{"compound": "polar orthorhombic (Pca21) ZrO2 with V on 3.12% of the cation sites and N on 1.56% of the anion sites", "system": "stress-free, one quasi-random Zr31VO63N cell, single domain, axis 1 the long one and 3 along the polarization as counted from fluorite", "method": "PBEsol", "remark": "not checked against measurements", "elastic constant C44 [GPa]": 78, "elastic constant C55 [GPa]": 76, "elastic constant C66 [GPa]": 114}
{"compound": "polar orthorhombic (Pca21) ZrO2 with Al on 3.12% of the cation sites and H on 1.56% of the anion sites", "system": "stress-free, one quasi-random Zr31AlO63H cell, single domain, axis 1 the long one and 3 along the polarization as counted from fluorite", "method": "r²SCAN", "remark": "not checked against measurements", "elastic constant C44 [GPa]": 85, "elastic constant C55 [GPa]": 77, "elastic constant C66 [GPa]": 115}
{"compound": "polar Pca2₁ phase of ZrO₂ with 6.25 cat.% Al and H on 3.12% of anion sites", "system": "fully relaxed (zero stress), one Zr₃₀Al₂O₆₂H₂ SQS realization, single ferroelectric domain, Voigt axes 1 ∥ long lattice vector and 3 ∥ P counted from fluorite", "method": "PBEsol", "remark": "not checked against measurements", "elastic constant C44 [GPa]": 80, "elastic constant C55 [GPa]": 70, "elastic constant C66 [GPa]": 108}
{"compound": "polar orthorhombic (Pca21) Hf0.5Zr0.5O2 with Sc on 12.5% of the cation sites and Mo on 6.25% of the cation sites", "system": "stress-free, one quasi-random Hf13Zr13Sc4Mo2O64 cell, single domain, axis 1 the long one and 3 along the polarization as counted from fluorite", "method": "PBEsol", "remark": "not checked against measurements", "elastic constant C44 [GPa]": 78, "elastic constant C55 [GPa]": 72, "elastic constant C66 [GPa]": 109}
{"compound": "polar orthorhombic (Pca21) ZrO₂ with Ga on 12.5% of the cation sites and compensating vacancies on 3.12% of the O sites", "system": "(111) film, 0% biaxial strain, Zr₂₈Ga₄O₆₂ SQS cell, single domain, axis 1 = long axis, axis 3 ∥ P (fluorite reference)", "method": "r²SCAN", "remark": "not checked against measurements; the polar phase is strongly distorted", "elastic constant C44 [GPa]": 63, "elastic constant C55 [GPa]": 47, "elastic constant C66 [GPa]": 66}
{"compound": "polar orthorhombic (Pca21) HfO2 with Sr on 3.12% of the cation sites, compensating vacancies on 1.56% of the O sites and uncompensated vacancies on 3.12% of the O sites", "system": "stress-free, one quasi-random Hf31SrO61 cell, single domain, axis 1 the long one and 3 along the polarization as counted from fluorite", "method": "r²SCAN", "remark": "not checked against measurements", "elastic constant C44 [GPa]": 89, "elastic constant C55 [GPa]": 81, "elastic constant C66 [GPa]": 118}
{"compound": "polar orthorhombic (Pca21) ZrO2 with Sr on 6.25% of the cation sites and Ta on 12.5% of the cation sites", "system": "stress-free, one quasi-random Zr26Ta4Sr2O64 cell, single domain, axis 1 the long one and 3 along the polarization as counted from fluorite", "method": "r2SCAN+rVV10", "remark": "not checked against measurements", "elastic constant C44 [GPa]": 78, "elastic constant C55 [GPa]": 72, "elastic constant C66 [GPa]": 105}
{"compound": "polar orthorhombic (Pca21) Hf₀.₇₅Zr₀.₂₅O₂ with Gd on 6.25% of the cation sites and compensating vacancies on 1.56% of the O sites", "system": "fully relaxed (zero stress), one Hf₂₃Zr₇Gd₂O₆₃ SQS realization, single ferroelectric domain, Voigt axes 1 ∥ long lattice vector and 3 ∥ P counted from fluorite", "method": "r²SCAN", "remark": "not checked against measurements", "elastic constant C44 [GPa]": 88, "elastic constant C55 [GPa]": 79, "elastic constant C66 [GPa]": 116}
{"compound": "polar orthorhombic (Pca21) HfO₂ with Ag on 6.25% of the cation sites and compensating vacancies on 4.69% of the O sites", "system": "fully relaxed (zero stress), one Hf₃₀Ag₂O₆₁ SQS realization, single ferroelectric domain, Voigt axes 1 ∥ long lattice vector and 3 ∥ P counted from fluorite", "method": "r2SCAN+rVV10", "remark": "not checked against measurements", "elastic constant C44 [GPa]": 70, "elastic constant C55 [GPa]": 67, "elastic constant C66 [GPa]": 93}
{"compound": "Hf₀.₇₅Zr₀.₂₅O₂:Si (Pca2₁, Si on 6.25% of cation sites)", "system": "fully relaxed (zero stress), one Hf₂₃Zr₇Si₂O₆₄ SQS realization, single ferroelectric domain, Voigt axes 1 ∥ long lattice vector and 3 ∥ P counted from fluorite", "method": "r²SCAN", "remark": "not checked against measurements", "elastic constant C44 [GPa]": 84, "elastic constant C55 [GPa]": 30, "elastic constant C66 [GPa]": 95}
{"compound": "polar orthorhombic (Pca21) Hf₀.₇₅Zr₀.₂₅O₂ with Gd on 12.5% of the cation sites and compensating vacancies on 3.12% of the O sites", "system": "fully relaxed (zero stress), one Hf₂₁Zr₇Gd₄O₆₂ SQS realization, single ferroelectric domain, Voigt axes 1 ∥ long lattice vector and 3 ∥ P counted from fluorite", "method": "HSE06", "remark": "not checked against measurements", "elastic constant C44 [GPa]": 78, "elastic constant C55 [GPa]": 58, "elastic constant C66 [GPa]": 99}
{"compound": "polar Pca2₁ phase of Hf₀.₅Zr₀.₅O₂ with 12.5 cat.% Y and F on 6.25% of anion sites", "system": "fully relaxed (zero stress), one Hf₁₄Zr₁₄Y₄O₆₀F₄ SQS realization, single ferroelectric domain, Voigt axes 1 ∥ long lattice vector and 3 ∥ P counted from fluorite", "method": "PBEsol", "remark": "not checked against measurements", "elastic constant C44 [GPa]": 79, "elastic constant C55 [GPa]": 78, "elastic constant C66 [GPa]": 110}
{"compound": "polar o-Hf₀.₅Zr₀.₅O₂ co-doped on the cation sublattice with Mg (6.25%) and Nb (12.5%)", "system": "fully relaxed (zero stress), one Hf₁₃Zr₁₃Nb₄Mg₂O₆₄ SQS realization, single ferroelectric domain, Voigt axes 1 ∥ long lattice vector and 3 ∥ P counted from fluorite", "method": "HSE06", "remark": "not checked against measurements", "elastic constant C44 [GPa]": 86, "elastic constant C55 [GPa]": 73, "elastic constant C66 [GPa]": 114}
{"compound": "polar orthorhombic (Pca21) ZrO2 with La on 9.38% of the cation sites and V on 9.38% of the cation sites", "system": "stress-free, one quasi-random Zr26La3V3O64 cell, single domain, axis 1 the long one and 3 along the polarization as counted from fluorite", "method": "r²SCAN", "remark": "not checked against measurements; the polar phase is strongly distorted", "elastic constant C44 [GPa]": 56, "elastic constant C55 [GPa]": 19, "elastic constant C66 [GPa]": 57}
{"compound": "polar orthorhombic (Pca21) HfO₂ with La on 12.5% of the cation sites and compensating vacancies on 3.12% of the O sites", "system": "(001) film, +2% biaxial strain, Hf₂₈La₄O₆₂ SQS cell, single domain, axis 1 = long axis, axis 3 ∥ P (fluorite reference)", "method": "r²SCAN", "remark": "not checked against measurements; the polar phase is strongly distorted", "elastic constant C44 [GPa]": 69, "elastic constant C55 [GPa]": 37, "elastic constant C66 [GPa]": 56}
{"compound": "polar orthorhombic (Pca21) ZrO₂ with Ho on 18.8% of the cation sites and compensating vacancies on 4.69% of the O sites", "system": "fully relaxed (zero stress), one Zr₂₆Ho₆O₆₁ SQS realization, single ferroelectric domain, Voigt axes 1 ∥ long lattice vector and 3 ∥ P counted from fluorite", "method": "r²SCAN", "remark": "not checked against measurements; the polar phase is strongly distorted; a more distorted form of the stress-free polar phase is lower", "elastic constant C44 [GPa]": 63, "elastic constant C55 [GPa]": 53, "elastic constant C66 [GPa]": 73}